Simulation summary

* reconstruction of the clean β-phase Ga2O3 (010) face, decorated with 14.6 hydrogen adatoms per nm², reaction H(g) → H(surface), periodic surface cell, 1.37 nm² in area: r2SCAN+rVV10 (remark: not checked against measurements; a rebuilt layer, which a real surface needn't reach) mean reaction energy (from zero up to this coverage) -2.76 eV
* F adsorbed on clean Ge(100)-p(2×2) with tilted dimers, 6.3 atoms/nm², reaction F(g) → F(surface), periodic surface cell, 1.28 nm² in area: HSE06//r2SCAN+rVV10 (remark: r2SCAN+rVV10 missed its lab check on metals) mean reaction energy (from zero up to this coverage) -4.41 eV
* α-Al2O3(0001) (initially bare) at a coverage of 10.2 HBr/nm², reaction HBr(g) → HBr(surface, split or whole), periodic surface cell, 1.37 nm² in area: RPBE//r2SCAN+rVV10 (remark: not checked against measurements; a rebuilt layer, which a real surface needn't reach) mean reaction energy (from zero up to this coverage) -0.33 eV, mean reaction energy (from 7.3 per nm² up to this coverage) 1.45 eV
* F adsorbed on clean NiAl(110), coverage 4.3 nm⁻², reaction 1/2 F2(g) → F(surface), periodic surface cell, 0.92 nm² in area: RPBE//r2SCAN+rVV10 (remark: r2SCAN+rVV10 missed its lab check; a rebuilt layer, which a real surface needn't reach) mean reaction energy (from zero up to this coverage) -3.59 eV, mean reaction energy (from 1.1 per nm² up to this coverage) -3.65 eV
* H-covered amorphous InGaZnO4 (12.0 H/nm², initially bare), reaction H(g) → H(surface), periodic surface cell, 1.16 nm² in area: RPBE//r2SCAN+rVV10 (remark: not checked against measurements; a rebuilt layer, which a real surface needn't reach; one patch of a glass that a learned potential made) mean reaction energy (from zero up to this coverage) -2.58 eV
* Si(111) with top-site H termination (one H per top Si atom) and 5.2 I per nm² substituted for H, reaction H(surface) + HI(g) → I(surface) + H2(g), periodic surface cell, 1.15 nm² in area: RPBE//r2SCAN+rVV10 (remark: r2SCAN+rVV10 missed its lab check on metals) mean reaction energy (from zero up to this coverage) -0.42 eV, mean reaction energy (from 2.6 per nm² up to this coverage) -0.18 eV
* originally pristine wurtzite-type ZnO(10-10) surface carrying 8.9 H adatoms per nm², reaction 1/2 H2(g) → H(surface), periodic surface cell, 1.34 nm² in area: HSE06//r2SCAN+rVV10 (remark: not checked against measurements) mean reaction energy (from zero up to this coverage) -0.31 eV, mean reaction energy (from 6.0 per nm² up to this coverage) -0.53 eV
* initially bare (-111) surface of monoclinic HfO2 with sulfur replacing 5.3 oxygen atoms per square nanometer, reaction O(surface) + H2S(g) → S(surface) + H2O(g), periodic surface cell, 1.31 nm² in area: (RPA+rSE)@PBEsol//r2SCAN+rVV10 (remark: not checked against measurements; rSE may overbind here) mean reaction energy (from zero up to this coverage) 0.33 eV
* clean Ir(111) surface after uptake of 5.2 Br atoms/nm², reaction Br(g) → Br(surface), periodic surface cell, 0.76 nm² in area: r2SCAN+rVV10 (remark: this method missed its lab check) mean reaction energy (from zero up to this coverage) -3.16 eV
* clean Ru(10-10) surface after uptake of 17.4 O atoms/nm², reaction H2O(g) → O(surface) + H2(g), periodic surface cell, 0.92 nm² in area: RPBE//r2SCAN+rVV10 (remark: r2SCAN+rVV10 missed its lab check; a rebuilt layer, which a real surface needn't reach; r2SCAN+rVV10's magnetism here may be an artefact) mean reaction energy (from zero up to this coverage) 0.78 eV
* initially bare Si0.5Ge0.5(100), with buckled dimers (p(2×2)), after adsorbing 1.6 Br per nm², reaction HBr(g) → Br(surface) + 1/2 H2(g), periodic surface cell, 1.23 nm² in area: r2SCAN+rVV10 (remark: this method missed its lab check on metals; one random arrangement of the alloy) mean reaction energy (from zero up to this coverage) -1.69 eV
* OH-covered bixbyite-type In2O3(111) with 3.4 nm⁻² bridge-bonded OH, after one-for-one F-for-OH exchange of 0.6 OH nm⁻², reaction OH(surface) + 1/2 F2(g) → F(surface) + 1/2 O2(g) + 1/2 H2(g), periodic surface cell, 1.78 nm² in area: rev-vdW-DF2//r2SCAN+rVV10 (remark: not checked against measurements) mean reaction energy (from zero up to this coverage) -0.67 eV
* initially bare W(110), after adsorbing 10.6 H per nm², reaction 1/2 H2(g) → H(surface), 0.85 nm² cell: r2SCAN+rVV10 (remark: this method missed its lab check) mean reaction energy (from zero up to this coverage) -0.85 eV, mean reaction energy (from 7.1 per nm² up to this coverage) -0.83 eV
* Mo(110), with half a layer of O in threefold hollows (2×1), after adsorbing 3.6 F per nm², reaction HF(g) → F(surface) + 1/2 H2(g), 1.12 nm² cell: r2SCAN+rVV10 (remark: this method missed its lab check) mean reaction energy (from zero up to this coverage) -1.28 eV
* β-Si3N4(0001) terminated by 6.0 OH and 6.0 NH per nm², after substitution of 0.7 OH per nm² by F, reaction OH(surface) + HF(g) → F(surface) + H2O(g), periodic surface cell, 1.50 nm² in area: HSE06//r2SCAN+rVV10 (remark: not checked against measurements; the starting surface has a lower form) mean reaction energy (from zero up to this coverage) -0.36 eV
* initially bare InP(110), after adsorbing 8.2 Cl per nm², reaction 1/2 Cl2(g) → Cl(surface), 1.47 nm² cell: rev-vdW-DF2//r2SCAN+rVV10 (remark: r2SCAN+rVV10 missed its lab check on metals; a rebuilt layer, which a real surface needn't reach) mean reaction energy (from zero up to this coverage) -1.62 eV, mean reaction energy (from 5.4 per nm² up to this coverage) -1.27 eV
* initially bare MgO(100) with 5.7 O per nm² removed and 2 Cl put in place of each, reaction O(surface) + 2 HCl(g) → 2 Cl(surface) + H2O(g), periodic surface cell, 1.41 nm² in area: RPBE//r2SCAN+rVV10 (remark: not checked against measurements; a rebuilt layer, which a real surface needn't reach) mean reaction energy (from zero up to this coverage) -0.62 eV, mean reaction energy (from 2.8 per nm² up to this coverage) -0.56 eV
* clean Cu(110) surface after uptake of 5.6 N atoms/nm², reaction NH3(g) → N(surface) + 3/2 H2(g), periodic surface cell, 0.72 nm² in area: RPBE//r2SCAN+rVV10 (remark: r2SCAN+rVV10 missed its lab check; a rebuilt layer, which a real surface needn't reach) mean reaction energy (from zero up to this coverage) 1.80 eV
* Cl-modified α-quartz SiO2(0001) with Cl in place of 6.3 OH per nm², on a surface of 9.7 geminal silanols per nm², reaction OH(surface) + 1/2 Cl2(g) → Cl(surface) + 1/2 O2(g) + 1/2 H2(g), periodic surface cell, 1.44 nm² in area: r2SCAN+rVV10 (remark: not checked against measurements) mean reaction energy (from zero up to this coverage) 2.00 eV
* initially bare bixbyite Y2O3(111), after replacing 6.2 O per nm² by 2 Cl each, reaction O(surface) + Cl2(g) → 2 Cl(surface) + 1/2 O2(g), 1.94 nm² cell: rev-vdW-DF2//r2SCAN+rVV10 (remark: not checked against measurements; a rebuilt layer, which a real surface needn't reach) mean reaction energy (from zero up to this coverage) -1.29 eV
* clean Al(110) surface after uptake of 6.7 S atoms/nm², reaction H2S(g) → S(surface) + H2(g), periodic surface cell, 0.90 nm² in area: RPBE//r2SCAN+rVV10 (remark: r2SCAN+rVV10 missed its lab check; a rebuilt layer, which a real surface needn't reach) mean reaction energy (from zero up to this coverage) -1.47 eV
* initially unpassivated, dimerized diamond (100) in the symmetric (2×1) structure, after adsorbing 15.8 oxygen atoms per nm², reaction O(g) → O(surface), periodic surface cell, 1.01 nm² in area: rev-vdW-DF2//r2SCAN+rVV10 (remark: r2SCAN+rVV10 missed its lab check on metals; a rebuilt layer, which a real surface needn't reach; r2SCAN+rVV10's magnetism here may be an artefact) mean reaction energy (from zero up to this coverage) -6.01 eV
* initially bare Ni(110), after adsorbing 8.8 H per nm², reaction H(g) → H(surface), 0.68 nm² cell: r2SCAN+rVV10 (remark: this method missed its lab check; its electronic state is in doubt) mean reaction energy (from zero up to this coverage) -2.84 eV
* H-adsorbed monolayer MoS2 at a coverage of 2.9 H nm⁻², reaction 1/2 H2(g) → H(surface), periodic surface cell, 1.40 nm² in area: rev-vdW-DF2//r2SCAN+rVV10 (remark: not checked against measurements) mean reaction energy (from zero up to this coverage) 1.46 eV, mean reaction energy (from 1.4 per nm² up to this coverage) 1.44 eV
* GaN(0001) with a mixed termination of 75% Ga–NH2 and 25% Ga–NH3, after F replaces 8.6 × 10¹⁴ NH2 per cm², reaction NH2(surface) + HF(g) → F(surface) + NH3(g), periodic surface cell, 1.05 nm² in area: r2SCAN+rVV10 (remark: not checked against measurements; the polar slab has an unscreened field) mean reaction energy (from zero up to this coverage) -0.85 eV, mean reaction energy (from 5.7 per nm² up to this coverage) -0.50 eV
* TiN(111), with a full layer of O in the places of the next N, after adsorbing 19.4 Cl per nm², reaction HCl(g) → Cl(surface) + 1/2 H2(g), 0.93 nm² cell: r2SCAN+rVV10 (remark: not checked against measurements; a rebuilt layer, which a real surface needn't reach) mean reaction energy (from zero up to this coverage) -0.34 eV
* clean Pt(111) surface after uptake of 5.0 I atoms/nm², reaction I(g) → I(surface), periodic surface cell, 0.80 nm² in area: RPBE//r2SCAN+rVV10 (remark: r2SCAN+rVV10 missed its lab check; r2SCAN+rVV10's magnetism here may be an artefact) mean reaction energy (from zero up to this coverage) -1.93 eV
* initially bare NiSi(010), in the setting Pnma, whose b is the shortest axis, after adsorbing 3.5 Br per nm², reaction Br(g) → Br(surface), 1.13 nm² cell: RPBE//r2SCAN+rVV10 (remark: not checked against measurements; a rebuilt layer, which a real surface needn't reach; the starting surface has a lower form) mean reaction energy (from zero up to this coverage) -2.64 eV
* initially bare AlN(10-10), after adsorbing 4.3 Cl per nm², reaction HCl(g) → Cl(surface) + 1/2 H2(g), 0.93 nm² cell: r2SCAN+rVV10 (remark: not checked against measurements; a rebuilt layer, which a real surface needn't reach) mean reaction energy (from zero up to this coverage) -1.16 eV